Simulation summary

Formula & Space group & Functional & Theoretical energy band gap [eV] \\
\hline
Fe4Hf3Ni2Ti3 & I4/mmm, tetragonal & AM05 & 0.00 \\